First-principles data

compound & space group & system & method & remark & result \\
\hline
SrSnF4 & P4/nmm & - & r2SCAN and r2SCAN+rVV10 & - & highest polar LO phonon frequency 480 1/cm \\
Ba2VO4 & P2_1/c & - & r2SCAN+U and HSE06 & - & static dielectric constant κ 18 \\
LaZnPO & P4/nmm & electrons & HSE06 + SOC & - & thermopower at 900 K for a doping level of 1e+18 cm⁻³ -501 μV K⁻¹; thermopower at 900 K for a doping level of 1e+19 cm⁻³ -306 μV K⁻¹; thermopower at 900 K for a doping level of 1e+20 cm⁻³ -139 μV K⁻¹ \\
EuZrS3 & Pnma & - & r2SCAN & - & vibrational free energy at 50 K 33 meV/atom; vibrational free energy at 100 K 29 meV/atom; vibrational free energy at 200 K 10 meV/atom; vibrational free energy at 298 K -20 meV/atom; vibrational free energy at 600 K -152 meV/atom; vibrational free energy at 1000 K -388 meV/atom \\
KBPO4F & Cc & - & r2SCAN & - & distance to the convex hull 0.0 meV/atom; atomisation energy per atom 5.50 eV per atom; crystal density 2.64 g cm⁻³ \\
Ba3SiO & Pnma & - & r2SCAN and r2SCAN+rVV10 & - & clamped-ion dielectric permittivity ε(∞) 13.8; ε_ionic 20.7; optical index n 3.71; optical birefringence 0.019; reflectance R (hν < Eg) 0.331; electronic polarizability 29.4 Å³ per formula unit \\
BeAs2 & P2_1/c & - & r2SCAN & without LO-TO splitting & ω_max(Γ) 592 1/cm \\
In2BiSb & I-42d & - & r2SCAN+rVV10 & - & root-mean-square displacement of indium along the c axis at 298 K 0.144 Å; rms vibrational amplitude of indium in a direction perpendicular to c at 298 K 0.145 Å; root-mean-square displacement of bismuth along the c axis at 298 K 0.135 Å; rms vibrational amplitude of bismuth in a direction perpendicular to c at 298 K 0.135 Å; root-mean-square displacement of antimony along the c axis at 298 K 0.127 Å; rms vibrational amplitude of antimony in a direction perpendicular to c at 298 K 0.129 Å \\
YScO2Se & P2_1/m & at a temperature of 300 K & r2SCAN & - & median vg (heat carriers, highest-κ direction) 2.1 km s⁻¹; κ-weighted median phonon lifetime for transport along the most conductive direction 6.4 ps \\
Ca3InN3 & Cmcm & - & r2SCAN & - & static dielectric constant κ 18 \\
Cu2C3N3H3I2 & Cmc2_1 & p-type carriers & r2SCAN + SOC & The undoped crystal's own electrons and holes change the coefficient by 10 μV/K or more up to 10¹⁹ per cm³ at 900 K, and the second set's often at heavier doping and lower temperature too. Those values hang on the gap, and on giving electrons and holes the same relaxation time. r2SCAN usually makes a gap too narrow. HSE06 gives these bands a gap of 2.00 eV & thermopower at 600 K for a doping level of 1e+18 cm⁻³ 722 μV K⁻¹; thermopower at 600 K for a doping level of 1e+19 cm⁻³ 525 μV K⁻¹; thermopower at 600 K for a doping level of 1e+20 cm⁻³ 328 μV K⁻¹; thermopower at 600 K for a doping level of 1e+21 cm⁻³ 143 μV K⁻¹ \\
tantalum diantimonide & C2/m & p-type carriers & r2SCAN + SOC & The undoped crystal's own electrons and holes change the coefficient by 10 μV/K or more up to 10²⁰ per cm³ at 300 K, up to 10²¹ at 600 K and up to 10²¹ at 900 K, and the second set's often at heavier doping and lower temperature too. Those values, of which some even have their sign reversed, hang on the overlap, and on giving electrons and holes the same relaxation time. HSE06 gives these bands no gap & thermopower at 300 K for a doping level of 1e+18 cm⁻³ -12 μV K⁻¹; thermopower at 300 K for a doping level of 1e+19 cm⁻³ -11 μV K⁻¹; thermopower at 300 K for a doping level of 1e+20 cm⁻³ -4 μV K⁻¹; thermopower at 300 K for a doping level of 1e+21 cm⁻³ 18 μV K⁻¹ \\